DFT results

Crystal & System & Functional & Remark & log10 of the equilibrium site occupancy (fraction of sites) by the intact molecule at 250 °C, neglecting reactions \\
\hline
a-SiO$_2$ (4.1 OH/nm²) & bis(ethylbenzene)molybdenum adsorbed on a full inhibitor layer of bis(dimethylamino)dimethylsilane (bound by SiMe2(NMe2)2 + H* → SiC4H12N* + C2H7N; 2.1 per nm²), in-plane cell area 1.45 nm², pressure of the gas 10 Pa & transition-state theory on rev-vdW-DF2//r2SCAN+rVV10 & not checked against measurements; one patch of a glass that a learned potential made; the slab has a lower form; with estimated vibrations & -9.5 \\
amorphous Al2O3 with 7.2 OH per nm² & Mo(CO)6 adsorbed on a full inhibitor layer of (dimethylamino)trimethylsilane (bound by SiMe3(NMe2) + H* → SiC3H9* + C2H7N; 2.7 per nm²), 1.11 nm² cell, gas at 10 Pa & transition-state theory on ωB97M-V//r2SCAN+rVV10 & not checked against measurements; one patch of a glass that a learned potential made; the slab has a lower form; with estimated vibrations & -6.9 \\